DFT results

Ti3SiRu4 (No. 229) by PET-OMAD-S (machine-learned potential) -> G_Hill 128.9 GPa, Young's modulus (Voigt–Reuss–Hill average) 324.8 GPa, maximum zone-centre vibrational frequency of the computational cell 311.5 cm⁻¹, mixing energy relative to TiRu and SiRu in the Pm-3m structure -77.71 meV per atom, Poisson's ratio from the Hill-averaged bulk and shear moduli 0.260, polycrystalline longitudinal sound velocity 6.713 km s⁻¹